Computed values

Task: estimate the transition-state theory on RPBE with PBEsol's prefactor result for a single manganese adatom at the B-type step edge, with its triangular microfacet, on ruthenium (0001) (remark: the same calculation in r2SCAN+rVV10 missed its lab check on barriers).
Answer: Γ_edge per path for hops along the step foot at 25 °C 5.4e+07 s⁻¹, Γ_edge per path for hops along the step foot at 100 °C 4.4e+08 s⁻¹, Γ_edge per path for hops along the step foot at 250 °C 4.9e+09 s⁻¹ and Γ_edge per path for hops along the step foot at 400 °C 1.8e+10 s⁻¹

Task: estimate the transition-state theory on PBEsol result for an isolated Sn adatom at a close-packed step edge of Rh(100) (remark: the same calculation in r2SCAN+rVV10 missed its lab check on barriers).
Answer: Γ_edge per path for hops along the step foot at 25 °C 6400 s⁻¹, Γ_edge per path for hops along the step foot at 100 °C 350000 s⁻¹, Γ_edge per path for hops along the step foot at 250 °C 3.4e+07 s⁻¹ and Γ_edge per path for hops along the step foot at 400 °C 4.2e+08 s⁻¹

Task: estimate the transition-state theory on RPBE with r2SCAN+rVV10's prefactor result for an isolated In adatom at the A-type step (square microfacet) of Os(0001) (remark: the same calculation in r2SCAN+rVV10 missed its lab check on barriers).
Answer: Γ_edge per path for hops along the step foot at 25 °C 750000 s⁻¹, Γ_edge per path for hops along the step foot at 100 °C 1.5e+07 s⁻¹, Γ_edge per path for hops along the step foot at 250 °C 4.9e+08 s⁻¹ and Γ_edge per path for hops along the step foot at 400 °C 3.3e+09 s⁻¹

Q: What does transition-state theory on r2SCAN+rVV10 give for a single palladium adatom at the B-type step edge, with its triangular microfacet, on silver (111) (remark: this method missed its lab check on barriers)?
A: The Γ_edge per path for hops along the step foot at 25 °C is 160000 s⁻¹, the Γ_edge per path for hops along the step foot at 100 °C is 4.3e+06 s⁻¹, the Γ_edge per path for hops along the step foot at 250 °C is 1.8e+08 s⁻¹ and the Γ_edge per path for hops along the step foot at 400 °C is 1.4e+09 s⁻¹.

Task: estimate the transition-state theory on PBEsol result for an isolated Rh adatom at the A-type step (square microfacet) of Pd(111) (remark: the same calculation in r2SCAN+rVV10 missed its lab check on barriers; the adatom is metastable, as it's lower once it enters or rearranges the surface).
Answer: Γ_edge per path for hops along the step foot at 25 °C 9.7 s⁻¹, Γ_edge per path for hops along the step foot at 100 °C 2100 s⁻¹, Γ_edge per path for hops along the step foot at 250 °C 960000 s⁻¹ and Γ_edge per path for hops along the step foot at 400 °C 2.9e+07 s⁻¹